Computed values

1. HfO2 (amorphous, 6.7 surface OH per nm²), surface Hf atom (bonded to 6 O; 1.7 Å below the adsorbate-free surface's top heavy atom) beside the adsorbed product of the step O-H* + O-Hf(NEtMe)3* → (O)2Hf(NEtMe)2* + HNEtMe (earlier: Hf(NEtMe)4 binds at O-H and loses NEtMe as HNEtMe), surface coverage 0.84 nm⁻²: HSE06 ΔSCF on r2SCAN+rVV10 geometries (remark: its lab check passed, but had no case like this; one small patch, and a learned potential made the glass; the product may have lower forms; less sure for a transition metal in a compound) binding energy offset of the hafnium 4f7/2 photoemission peak from the substrate's own peak -0.03 eV